First-principles data

At the RPBE level, a sheet of GaSe (on the lattice of GaS) shows an electron effective mass m* of 0.64 m0.